DFT results

Calculations on monoclinic Sc$_2$InBN$_4$ (P2/m) with GGA-PBEsol yield a mean distance from the B site to its 6 nearest neighbours of 2.565 Å.